Simulation summary

r2SCAN predicts that an O atom (bonded to 3 Ga; 3.29 Å from the defect) at an O vacancy (charge +2; the missing O was bonded to 3 Ga; nearest metals Ga at 2.3 Å, Ga at 2.4 Å, Ga at 2.7 Å, Ga at 3.0 Å and Ga at 3.3 Å) in non-crystalline Ga2O3 (remark: not checked against measurements; a learned potential made the glass; without the cell's charged background, about 0.2 eV higher per unit of positive charge; with the core hole its sign may differ) has an O 1s XPS binding energy shift (initial-state approximation) referenced to the mean of all O sites in the defect-free film of 0.30 eV and an O 1s BE shift (initial state only, same atom, defective minus pristine) of 0.16 eV.
r2SCAN gives a Hf atom (bonded to 6 O at 2.02 to 2.45 Å and 1 Hf at 3.45 Å; 2.1 Å from the defect's centre; 3.6 Å into the amorphous HfO2 from the electrode's outer plane) at an O vacancy (4.5 Å into the amorphous HfO2 from the electrode's outer plane) in a stack of TiN(001)/a-HfO2/a-SiO2/TiN(001) with 1.7 nm⁻² of excess O (remark: one small model of the interface; a lower structure may be missing) a hafnium net charge from Bader partitioning of the ground-state density of 2.26 e.
r2SCAN predicts that substitutional F on the O site in amorphous Ga-Zn-O (Ga:Zn = 1:2) (O site, d(Ga–O) = 1.86, 1.87 Å and d(Zn–O) = 2.00 Å in the defect-free cell) (remark: a learned potential made the glass; not checked against measurements; one site in one model; in a larger cell the conduction band may take its electrons; includes a lasting rearrangement of the glass) has a transition level (+/-) below E_c of -0.58 eV.
r²SCAN molecular dynamics gives the recoil ejection of SiF from the surface of clean Si(100)-p(2×2) (buckled dimers) + 0.8 HF/nm² (COM kick to SiF along the outward normal, E_recoil = 8.317 eV, 3 Si-Si bonds to slab, group's Si at depth 1.49 Å from topmost atom, A_cell = 1.18 nm², T = 0 K, one run) a highest force resisting detachment of SiF from the surface of 4.34 eV/Å, a Δz(SiF) at peak force of 0.970 Å, an ejection angle from the surface normal as the SiF clears the surface of 43 degrees, a lateral KE of the ejected SiF as it comes clear of 0.46 eV, a rotational and vibrational kinetic energy of SiF on leaving the surface of 0.04 eV and a total kinetic energy of the slab atoms at the moment the SiF comes clear of 0.53 eV.
r²SCAN-D4/SMD//B3LYP-D4 gives peracetic acid oxidation of the Si–H bond of the Si model cluster Si(SiH3)3–H in aqueous solution (3 extra explicit waters, c(etchant) = 1 mol/L, oxidation in one step) (remark: this method missed its lab check) a ΔG(separated reactants → reactant complex) at 25 °C of 24.3 kJ mol⁻¹, a transition-state free energy at 25 °C referenced to infinitely separated reactants (Si–O and H–O bonds formed, Si–H and O–O bonds broken, 2 H transferred) of 76.6 kJ mol⁻¹ and a ΔG of the product complex vs. separated reactants (25 °C) of -375.3 kJ mol⁻¹.
r²SCAN+rVV10 predicts that a rutile cell of 8 TiO2 formula units with 2 Ti replaced with Y and 2 H inserted interstitially (lowest arrangement found, stress-free, space group Ima2, the ideal rutile cell's axes a ≤ b) (remark: not checked against measurements) has a length of lattice vector a of 4.754 Å, a cell parameter along the b axis of 4.754 Å, a lattice parameter c of 3.128 Å, a V_f.u. of 35.22 Å³ and a largest deviation of α, β or γ from 90° of 4.8 degrees.
B2GP-PLYP-D3(BJ)//ωB97X-D3(BJ) gives the gas-phase dissociation TiF4(AsH3) → TiF4 + AsH3 (remark: not checked against measurements) a ΔE_diss(0 K) of 0.20 eV.
PBE0-D3(BJ)//ωB97X-D3(BJ) predicts that the gas-phase dissociative ionization e⁻ + HfCpCl → HfCp + Cl⁺ + 2 e⁻ (remark: not checked against measurements; a ground state's spin is unsure) has a thermodynamic threshold energy at 0 K of 18.44 eV.